| formula | space group | system | functional | remark | result |
|---|---|---|---|---|---|
| LaRhAl2 | Cmcm | (001) surface, 10.9 Å film | hybrid DFT (HSE06) | - | density of states within about 0.2 eV of the Fermi level 0.458 states/eV per atom |
| ordered Sc3Ga0.25Al0.75 | P4/mmm, No. 123 | - | v2-sregTM | - | density of states within about 0.4 eV of the Fermi level 1.328 states/eV per atom |
| MgY2N (magnesium yttrium nitride) | P6_3/mmc, No. 194 | Ni replacing Mg (Ni_{Mg}), 1 out of 8 | DFT (r2SCAN) | - | lattice constant a 3.492 Å; lattice constant c 16.41 Å; change in volume per atom -2.349 % |
| FePd5Cu6 intermetallic | Immm, No. 71 | - | DFT (r2SCAN) | - | density of states within about 0.4 eV of the Fermi level 0.573 states/eV per atom; spin polarisation near the Fermi level -39.05 %; largest spin moment on one atom 3.396 μB |
| CdCo2F6 | P-31m | (10-10) surface, 17.9 Å film | hybrid DFT (HSE06) | doubtful: the cells may be in different spin or electronic states, so their differences needn't come from the stated change | ionization potential 6.73 eV |
| In5P2AsSb2 | Imm2 | (100) surface, 4.4 Å film | DFT (r2SCAN) | - | theoretical band gap 1.74 eV |
| Pb4Sn3Se2Te5 | Cm | - | hybrid DFT (HSE06) | - | theoretical widest gap near the Fermi level 0.453 eV; theoretical gap between filled and empty levels 0.453 eV |
| La5NS4 | R-3m | (11-20) surface, 7.9 Å film | hybrid DFT (HSE06) | - | density of states within about 0.2 eV of the Fermi level 0.486 states/eV per atom |